formula	system	method	remark	E_ads before reaction (negative = bound) [eV]	energy of the separated products relative to the separated reactants [eV]	reaction energy at the most stable site found, from separated reactants to separated products [eV]	pre-desorption reaction energy, from separated reactants to adsorbed products [eV]	desorption energy of the gas-phase product [eV]
α-cristobalite SiO2(101) with 4.9 single silanols per nm²	reaction O-MoCl4* + NH3 → O-MoCl3(NH2)* + HCl (co-reactant's ligand exchange; following O-H* + MoCl5 → O-MoCl4* + HCl; the grafted Mo is bonded to one O of the surface), 1.63 nm² cell	RPBE//r²SCAN+rVV10	not checked against measurements	-0.74	0.40	0.08	0.28	0.12